Calculated properties

1. LiMgInF6 (P312): r²SCAN ΔEf -3.19 eV per atom
2. DyNiOsSi2 (P4/nmm, tetragonal): r²SCAN ΔEf -0.81 eV per atom
3. RbKZrO3 (C2/c, monoclinic): r2SCAN+rVV10 ΔEf -2.71 eV per atom
4. potassium sodium hexafluorosilicate (F-43m, cubic): r²SCAN ΔEf -3.37 eV per atom